Computed values

transition-state theory on r²SCAN+rVV10 (no better than guessing on published processes) predicts that the initial uptake of tetrakis(tert-butoxo)hafnium after the inhibitor acetic acid (100 Pa; a layer with a one-molecule gap in each cell wherever it stays) on clean W(110) vs. a-Si3N4, σ(NH2) = 4.3 nm⁻², σ(NH) = 4.3 nm⁻² (at 10 Pa precursor) (remark: this method missed its lab check on sticking probabilities; first steps on ideal surfaces, not a film's selectivity; one patch of a glass that a learned potential made; the slab has a lower form; this approach missed its lab check on selectivity; uptake on W(110) is rough) has a lg of the substrate-to-substrate uptake rate ratio, W(110) divided by Si3N4, T = 150 °C of -14.8, a lg of the substrate-to-substrate uptake rate ratio, W(110) divided by Si3N4, T = 250 °C of -12.0 and a lg of the substrate-to-substrate uptake rate ratio, W(110) divided by Si3N4, T = 350 °C of -10.1.